Computed values

[r2SCAN] monoclinic AgAl5 (C2/m), (100) face, 7.1 Å slab (remark: doubtful: it includes the strain energy of another functional's geometry): surface formation energy = 0.92 J m⁻²
[LDA] monoclinic AlTaO4 (C2/m), (110) face, 3.6 Å slab (remark: doubtful: it includes the strain energy of another functional's geometry): surface formation energy = 1.03 J m⁻²
[CHGNet 0.3.0 (machine-learned potential)] orthorhombic CrB (Cmcm), (001) face, 10.1 Å slab: surface formation energy = 2.23 J m⁻²
[PET-OMat-S (machine-learned potential)] MoCrSi2 (P21), (001) surface, 9.4 Å film: surface formation energy = 2.14 J m⁻²
[PBE] cubic ZrPtSi (F-43m), (110) face, 6.5 Å slab: surface formation energy = 1.96 J m⁻²
[r2SCAN] orthorhombic NiSi (Pmmn), (010) face, 14.6 Å slab: surface formation energy = 1.77 J m⁻²
[PBE] tetragonal WGeSi (I4mm), (100) face, 6.6 Å slab: surface formation energy = 2.26 J m⁻²
[PBEsol] TaMoN2 (P3m1), (11-20) surface, 7.7 Å film: surface formation energy = 1.40 J m⁻²